gaseous AlH(NH2) (name: amidohydridoaluminium) was studied in ωB97X-D3(BJ), where its zero-point energy equals 0.845 eV, its lowest harmonic wavenumber equals 413 cm-1 and its highest harmonic wavenumber equals 3694 cm-1.
the gas-phase dissociative ionization e⁻ + ZrCl2(OMe) → ZrCl2 + OCH3⁺ (rearranged) + 2 e⁻ was studied in PBE0-D3(BJ)//ωB97X-D3(BJ) (remark: not checked against measurements), where its thermochemical threshold energy at 0 K equals 12.44 eV.